DFT-PBE gives TaAl(112̄0) (space group P6̄m2, No. 187) (film 7.3 angstroms in thickness) a surface energy σ of 2.10 J m⁻². DFT-PBE gives AgInS₂(112̄0) (space group R3̄m, No. 166) (film 7.6 angstroms in thickness) a surface energy σ of 0.10 J m⁻². DFT-r2SCAN predicts that the (110) surface of Ti2CN (space group P4/mmm) (8.5 Å film) (remark: doubtful: it includes the strain energy of another functional's geometry) has a surface energy σ of 1.53 J m⁻². DFT-PBE predicts that MgO(001) (space group Fm3̄m, No. 225) (film 6.3 angstroms in thickness) (remark: doubtful: it includes the strain energy of another functional's geometry) has a surface energy σ of 0.84 J m⁻². Experimentally, it has a surface energy of 1.2 J/m² ((001) face, extrapolated to 0 K). MACE-MPA-0 (machine-learned potential) predicts that BaSi(001) (space group Cmcm, No. 63) (film 6.2 angstroms in thickness) has a surface energy σ of 0.48 J m⁻². RPBE gives the (100) surface of In3Ga2P3As2 (space group Imm2) (6.2 Å film) (remark: doubtful: it includes the strain energy of another functional's geometry) a surface energy σ of 0.50 J m⁻². PET-OMat-S (machine-learned potential) predicts that the (110) surface of zircon-type LuPO4 (space group I41/amd) (9.6 Å film) has a surface energy σ of 0.90 J m⁻². DFT-PBE predicts that CoPtNi(001) (space group P2/m, No. 10) (film 12.8 angstroms in thickness) has a surface energy σ of 1.37 J m⁻². DFT-PBEsol gives the (111) surface of antifluorite Li2S (space group Fm-3m) (16.5 Å film) (remark: doubtful: it includes the strain energy of another functional's geometry) a surface energy σ of 0.39 J m⁻². EAM (force field) predicts that ordered W₀.₅Mo₀.₅(010) (space group Cmmm, No. 65) (film 11.3 angstroms in thickness) has a surface energy σ of 2.38 J m⁻². r2SCAN+D4 gives BeZn₂SSe₂(112̄0) (space group P3m1, No. 156) (film 9.5 angstroms in thickness) (remark: doubtful: it includes the strain energy of another functional's geometry) a surface energy σ of 0.40 J m⁻². PET-OMat-S (machine-learned potential) gives the (110) surface of TiNiSi (space group F-43m) (9.9 Å film) a surface energy σ of 2.28 J m⁻². DFT-PBE gives ordered Cd₀.₅Hg₀.₅Se(112̄0) (space group P3m1, No. 156) (film 6.5 angstroms in thickness) (remark: doubtful: it includes the strain energy of another functional's geometry) a surface energy σ of 0.25 J m⁻². DFT-PBEsol predicts that ZrTi₂(112̄0) (space group P6̄m2, No. 187) (film 4.7 angstroms in thickness) has a surface energy σ of 1.83 J m⁻². SevenNet-l3i5 (machine-learned potential) predicts that α-Bi₂Pd(001) (film 22.4 angstroms in thickness) has a surface energy σ of 0.27 J m⁻². DFT-PBEsol gives CaF2-type CoSi₂(111) (film 18.3 angstroms in thickness) (remark: doubtful: it includes the strain energy of another functional's geometry) a surface energy σ of 1.72 J m⁻². DFT-PBEsol gives α-LiGaO₂(112̄0) (space group R3̄m, No. 166) (film 8.7 angstroms in thickness) a surface energy σ of 1.64 J m⁻². DFT-r2SCAN predicts that the (100) surface of Cu3SbSe4 (space group I-42m) (5.7 Å film) (remark: doubtful: it includes the strain energy of another functional's geometry) has a surface energy σ of 0.57 J m⁻². rev-vdW-DF2 predicts that alpha-WB(110) (film 5.5 angstroms in thickness) (remark: doubtful: it includes the strain energy of another functional's geometry) has a surface energy σ of 2.96 J m⁻². DFT-r2SCAN predicts that the (111) surface of Fe (space group Fm-3m) (7.9 Å film) (remark: doubtful: it includes the strain energy of another functional's geometry) has a surface energy σ of 3.03 J m⁻². As measured, Fe (Im-3m) has a mean surface energy of 1.95 J/m² (in ultra high vacuum or helium). MACE-MPA-0 (machine-learned potential) predicts that hexagonal ZnTe(101̄0) (space group P6₃mc, No. 186) (film 14.8 angstroms in thickness) has a surface energy σ of 0.18 J m⁻². Experimentally, ZnTe (F-43m) has a surface energy of 0.56 J/m² ((110) face, fracture energy, fracture experiments). PET-OMat-S (machine-learned potential) predicts that Ga₂Al₂SbAs₃(112̄0) (space group R3m, No. 160) (film 8.3 angstroms in thickness) has a surface energy σ of 0.55 J m⁻². DFT-PBE gives FeCo₄(001) (space group Immm, No. 71) (film 18.9 angstroms in thickness) a surface energy σ of 2.43 J m⁻². DFT-r2SCAN gives rock salt NbC(001) (space group Fm3̄m, No. 225) (film 13.4 angstroms in thickness) (remark: doubtful: it includes the strain energy of another functional's geometry) a surface energy σ of 1.49 J m⁻². Experiment gives NbC (Fm-3m) a mean surface energy of 2.35 J/m².